Calculated properties

Q: What does DFT (PBEsol) give for hexagonal YNi6P4 (P-6m2)?
A: The C33 is 309.7 GPa, the C44 is 76.03 GPa, the ν (Hill average) is 0.326, the polycrystalline P-wave velocity is 6.431 km/s, the isotropic aggregate VS is 3.268 km/s and the θD from the mean sound velocity is 476.6 K.

Q: What does PET-OMAD-S (machine-learned potential) give for rhombohedral CaHgO2 (R-3m)?
A: The Hill-averaged shear modulus GH is 27.68 GPa, the Young's modulus (Voigt–Reuss–Hill average) is 73.86 GPa, the C11 is 98.45 GPa, the C12 is 36.62 GPa, the C13 is 52.48 GPa and the C33 is 256.9 GPa.

Measurements on V2O3 (phase not stated) find a band gap of 0.66 eV (low-temperature insulating phase).
Task: estimate the HSE06 hybrid DFT result for corundum vanadium(III) oxide (remark: doubtful: it relaxed to a cell whose proportions differ from the given one's by over 8%).
Answer: calculated energy band gap 1.10 eV

Q: What does DFT (PBEsol) give for tetragonal HfZrMoCo (P4mm)?
A: The C12 is 160.1 GPa, the C13 is 109.8 GPa, the C33 is 261.8 GPa, the C44 is 49.22 GPa, the largest local spin magnetic moment μ_spin is 0.308 μ_B and the ν (Hill average) is 0.356.

Task: estimate the PET-MAD-S 1.6+D3(BJ) (machine-learned potential) result for AlNbO4 (P2/c) (-1% biaxial strain in the (100) plane).
Answer: average volume per atom 9.8 Å3/atom

Task: estimate the AM05 result for GaAlB2Sb4 (Pmm2).
Answer: average volume per atom 23.2 Å3/atom

Task: estimate the RPA@r2SCAN result for 2H-ScCuO2 (P63/mmc).
Answer: ΔEf -2.64 eV per atom

Q: What does PET-OMat-S (machine-learned potential) give for TiNb2Al9 (Fmmm) (at 5 GPa)?
A: The average volume per atom is 15.3 Å3/atom.